First-principles data

Ti6IrBi2 [P-62m] by r2SCAN -> total magnetic moment per atom 0.0 μB per atom
UHg2Se2 [No. 12] by r2SCAN+rVV10 -> total magnetic moment per atom 0.5 μB per atom
PuAgRbCl5 [No. 15] by r2SCAN+rVV10 -> total magnetic moment per atom 0.6 μB per atom
Eu3B2O6F3 [No. 15] by r2SCAN -> total magnetic moment per atom 1.3 μB per atom
CaAg2LiBr6 [No. 2] by r2SCAN+rVV10 -> total magnetic moment per atom 0.0 μB per atom
Zr6FeBr14 [No. 64] by r2SCAN+rVV10 -> total magnetic moment per atom 0.0 μB per atom
Pd5Fe4 [No. 193] by r2SCAN -> total magnetic moment per atom 1.6 μB per atom
IrTi [No. 221] by r2SCAN -> total magnetic moment per atom 0.4 μB per atom
AlTi3O [No. 221] by r2SCAN -> total magnetic moment per atom 0.3 μB per atom
Sn4Ni4Sr3 [No. 217] by r2SCAN -> total magnetic moment per atom 0.2 μB per atom
CrLiP2O7 [No. 4] by r2SCAN+U -> total magnetic moment per atom 0.3 μB per atom
WLaSrBaO6 [No. 16] by r2SCAN+U -> total magnetic moment per atom 0.0 μB per atom